Calculated properties

Fe₂AuF₃ (C2) | r²SCAN+U | energy relative to the most stable decomposition products: 454 meV per atom
Cu5Ti2I13 (P1) | r²SCAN+rVV10 | energy relative to the most stable decomposition products: 28 meV per atom
(C₂H₆SBr)₂(TeBr₆) (P1̄) | r²SCAN+D4 | energy relative to the most stable decomposition products: 20 meV per atom
ThPtGe (P6₃mc) | DFT (r2SCAN) | energy relative to the most stable decomposition products: -86 meV per atom | N(E_F): 0.22 per eV per atom
CsBaInThTe₅ (Cmc2₁) | r²SCAN+rVV10 | energy relative to the most stable decomposition products: 38 meV per atom
KBaRuO₄ (C2/m) | DFT (r2SCAN) | energy relative to the most stable decomposition products: 15 meV per atom
CoTaO₄ (I4₁md) | r²SCAN+U | energy relative to the most stable decomposition products: 72 meV per atom
Na₂CuMnCl₆ (P2₁/c) | r²SCAN+rVV10 | energy relative to the most stable decomposition products: 13 meV per atom
Ba2FeTeO6 (I4/mmm) | r²SCAN+U | energy relative to the most stable decomposition products: 11 meV per atom
TiTaCo (Fddd) | DFT-PBE | energy relative to the most stable decomposition products: 31 meV per atom
Ba4Ac2GeTe5 (P-3m1) | r²SCAN+rVV10 | energy relative to the most stable decomposition products: 36 meV per atom | cohesive energy (E_coh): 4.62 eV atom⁻¹
Cs3LiAg2Bi2 (C2/m) | r²SCAN+rVV10 | energy relative to the most stable decomposition products: 22 meV per atom